Simulation summary

trigonal kalsilite (KAlSiO<sub>4</sub>) by HSE06 => calculated minimum direct energy gap 6.34 eV, calculated band gap in the presence of spin-orbit coupling 6.34 eV
Ca6Ag5Ga (Cmmm) by r2SCAN => L* value 81, a* (CIELAB colour) 1, b* value 15, C*<sub>ab</sub> 15
La5In2Ge (Pbam) by r2SCAN => absolute value of the nuclear quadrupole coupling constant of germanium 27.7 MHz, highest nuclear quadrupole resonance frequency of germanium 4.48 MHz
Ga<sub>2</sub>SnCl<sub>8</sub> (C2/m) by r2SCAN + SOC => r2SCAN gap with SOC 3.63 eV
CsAg<sub>2</sub>SbSe<sub>4</sub> (I222) by r2SCAN + SOC => hole-band spin splitting 0.00 meV, valence-band spin-splitting strength α<sub>v</sub> 0.09 eV Å, spin-orbit-induced spin splitting in the conduction band 0.00 meV, spin-splitting coefficient α for conduction electrons 0.09 eV Å
ZrW<sub>14</sub>Mo (Cmmm) by r2SCAN => electronic density of states N(E<sub>F</sub>) with SO coupling 0.35 per eV per atom
Y<sub>6</sub>CSe<sub>3</sub>S<sub>2</sub> (C2/m) by r2SCAN => stiffness coefficient c<sub>44</sub> 71.2 GPa, stiffness coefficient c<sub>55</sub> 72.2 GPa, stiffness coefficient c<sub>66</sub> 60.7 GPa, stiffness coefficient c<sub>15</sub> -21.6 GPa, stiffness coefficient c<sub>25</sub> 22.1 GPa, stiffness coefficient c<sub>35</sub> 1.0 GPa
Mo3SeCl7 (P3m1) by r2SCAN+U+rVV10 => V<sub>zz</sub>(Mo) 1.37 ×10²¹ V/m², molybdenum electric field gradient (EFG) asymmetry parameter 0.45, absolute value of the nuclear quadrupole coupling constant of molybdenum 0.727 MHz, highest nuclear quadrupole resonance frequency of molybdenum 0.210 MHz, V<sub>zz</sub>(Se) -7.33 ×10²¹ V/m², selenium electric field gradient (EFG) asymmetry parameter 0.00
Hf2GaAl3 (R-3m) by r2SCAN => shortest Ga–Al distance 2.61 Å, shortest Hf–Al distance 3.06 Å
C<sub>12</sub>H<sub>10</sub>N<sub>2</sub>NiO<sub>4</sub> (C2/c) by r2SCAN+rVV10 => electron density-of-states effective mass 2.0 m_e, effective density of states in the conduction band at 300 K 6.8e+19 cm^-3, separation between the lowest conduction band and the next one of the same spin 0.05 eV, m<sub>h</sub> 13 m_e, hole density-of-states effective mass 7.2 m_e, effective DOS N<sub>v</sub> (T = 300 K) 4.8e+20 cm^-3
RaCaI4 (P2/c) by r2SCAN+rVV10 => shortest Ca–I distance 3.06 Å, shortest Ra–I distance 3.51 Å
Cs3RbMn2Br9 (P-3m1) by HSE06 => calculated band gap 0.00 eV
Y<sub>2</sub>AlGe<sub>2</sub> (Immm) by r2SCAN => calculated band gap 0.00 eV
La<sub>2</sub>AuAlSe<sub>5</sub> (Cmc2<sub>1</sub>) by r2SCAN+rVV10 => E<sub>form</sub> -1.54 eV atom⁻¹
C<sub>2</sub>H<sub>14</sub>N<sub>2</sub>O<sub>6</sub>P<sub>2</sub> (P2<sub>1</sub>/c) by r2SCAN+rVV10 => Bader volume averaged over C sites 8.1 Å^3, Bader volume averaged over H sites 4.4 Å^3, Bader volume averaged over P sites 3.8 Å^3, Bader volume averaged over O sites 18.2 Å^3, Bader volume averaged over N sites 12.9 Å^3
Sr<sub>8</sub>PdGe<sub>2</sub> (C2/m) by r2SCAN => optical dielectric constant (real part, 633 nm) 0.43, imaginary part of the dielectric constant at a wavelength of 633 nm 11
Hf3CoIr2 (Cmmm) by r2SCAN => electronic density of states N(E<sub>F</sub>) with SO coupling 0.43 per eV per atom, cohesive energy including spin-orbit coupling 6.73 eV atom⁻¹
CsRbPdH<sub>2</sub> (R3m) by r2SCAN+rVV10 => Bader volume averaged over Cs sites 40.9 Å^3, Bader volume averaged over Rb sites 31.6 Å^3, Bader volume averaged over Pd sites 35.1 Å^3, Bader volume averaged over H sites 13.6 Å^3
Sc<sub>2</sub>Hf<sub>6</sub>Zr (C2/m) by r2SCAN => Hf–Hf nearest-neighbor distance 3.11 Å, shortest Sc–Hf distance 3.14 Å, shortest Hf–Zr distance 3.16 Å
CuIn<sub>2</sub>AsSe<sub>2</sub> (I-4m2) by r2SCAN+rVV10 => reflectivity (450 nm) 30 %, reflectivity (550 nm) 31 %, reflectivity (633 nm) 29 %, reflectivity (650 nm) 29 %
BaMg<sub>3</sub>Pd (Pm-3m) by r2SCAN => L* value 73, a* (CIELAB colour) -3, b* value -2, C*<sub>ab</sub> 3
C<sub>8</sub>H<sub>5</sub>NOS<sub>2</sub> (Pna2<sub>1</sub>) by r2SCAN+rVV10 => average Bader charge of C 0.19 e, average Bader charge of H 0.10 e, average Bader charge of O -1.20 e, average Bader charge of N -1.30 e, average Bader charge of S 0.25 e
CdPtRh<sub>2</sub>O<sub>6</sub> (Cmmm) by HSE06 => max abs(m) in Rh atomic spheres 0.44 μ_B, max abs(m) in O atomic spheres 0.16 μ_B, max abs(m) in Pt atomic spheres 0.15 μ_B
RbDyCdBr<sub>6</sub> (P-31c) by r2SCAN+rVV10 => electron density-of-states effective mass 1.0 m_e, effective density of states in the conduction band at 300 K 2.5e+19 cm^-3, energy of the next conduction band above the lowest one 0.00 eV, m<sub>h</sub> 6.7 m_e, hole density-of-states effective mass 9.1 m_e, effective DOS N<sub>v</sub> (T = 300 K) 6.9e+20 cm^-3
Mn<sub>5</sub>GeSi<sub>2</sub> (Amm2) by r2SCAN => μ_Ge -0.16 μ_B
La2Cu2O2SeS (P4mm) by r2SCAN + SOC => r2SCAN gap with SOC 1.85 eV
Ba<sub>2</sub>CaBiO<sub>6</sub> (Fm-3m) by r2SCAN => volume-normalized absorption cross section of a small nanosphere in water (400–700 nm) 0.19 μm²/μm³, volume-normalized absorption cross section of a small nanosphere in water (700–1350 nm) 4.7 μm²/μm³
ordered CaZr<sub>0.5</sub>Ti<sub>0.5</sub>As<sub>2</sub> (P2/m) by r2SCAN => volume per atom 22.2 Å³ per atom
NpI<sub>4</sub> (C2/c) by r2SCAN+rVV10 => electron effective mass along an axis tilted 20 degrees from [101] 17 m_e, electron effective mass along b 28 m_e
ZrNiAl<sub>2</sub> (R-3m) by r2SCAN => interband ε<sub>2</sub> at 0.5 eV 57, interband ε<sub>2</sub> at 0.75 eV 46, interband ε<sub>2</sub> at 1 eV 26, interband ε<sub>2</sub> at 1.25 eV 22, interband ε<sub>2</sub> at 1.5 eV 21, interband ε<sub>2</sub> at 2 eV 18
C<sub>5</sub>H<sub>6</sub>S<sub>4</sub> (C2/c) by r2SCAN+rVV10 => energy offset between the first and second valence bands 0.00 eV
NiZn<sub>2</sub> (Cmcm) by r2SCAN => unscreened free-electron (Drude) plasma energy 6.19 eV, minimum Drude plasma frequency over polarization directions 5.44 eV, ħω of the lowest plasmon 13.68 eV, −ε<sub>1</sub>/ε<sub>2</sub> at 633 nm 0.37, α<sub>s</sub> (opaque sample) 36 %, T<sub>vis</sub> of a 10 nm film 34 %